First-principles data

tetragonal lead titanate [P4mm, tetragonal], Cd substitutional on Pb (Cd<sub>Pb</sub>) / HSE / distance from the Cd atom to its nearest neighbour, O (charge 0) 2.37 Å / displacement of the Cd atom from the lattice site (charge 0) 0.18 Å
α-quartz GeO2 [P3121], Cd on Ge's site / r²SCAN / distance from the Cd atom to its nearest neighbour, O (charge 0) 2.03 Å / displacement of the Cd atom from the lattice site (charge 0) 1.42 Å / distance from the Cd atom to its nearest neighbour, O (charge -1) 2.08 Å / displacement of the Cd atom from the lattice site (charge -1) 0.50 Å / distance from the Cd atom to its nearest neighbour, O (charge -2) 2.15 Å / displacement of the Cd atom from the lattice site (charge -2) 0.22 Å